First-principles data

* In₂Au₂C₃ (space group R3m, No. 160): AM05 calculated band gap Eg 0.00 eV
* RhCo₄RuMoTa (space group Amm2, No. 38), +3% uniaxial strain along [100], other dimensions held: hybrid DFT (HSE06) calculated band gap Eg 0.00 eV
* Sr4Zn (space group I4/mmm), -1.2% biaxial strain in the (100) plane: BEEF-vdW calculated band gap Eg 0.00 eV
* CaOF (space group C2/m, No. 12): hybrid DFT (HSE06) calculated band gap Eg 5.84 eV
* Cu4AlInS6 (space group Cm): DFT (PBEsol) calculated band gap Eg 0.00 eV
* ScKTe₂ (space group P6₃/mmc, No. 194): hybrid DFT (HSE06) calculated band gap Eg 1.61 eV
* Ga₄BPAs₄ (space group Imm2, No. 44), +2% biaxial strain in the (100) plane: PBE0 calculated band gap Eg 1.63 eV
* YZnPSe (space group R-3m): DFT-LDA calculated band gap Eg 0.75 eV
* SnFeRuZr (space group F-43m, No. 216), on the lattice of ZrRuFeGe: DFT (r2SCAN) calculated band gap Eg 0.27 eV
* Mo₂Ge₃ (space group C2/m, No. 12), on the lattice of Ta2Ge3: DFT (r2SCAN) calculated band gap Eg 0.00 eV
* In₂BiLaO₆ (space group Pmn2₁, No. 31), +1% biaxial strain in the (010) plane, other dimensions held: hybrid DFT (HSE06) calculated band gap Eg 3.99 eV
* BiAu (space group Pmma, No. 51): r2SCAN+D3(BJ) calculated band gap Eg 0.00 eV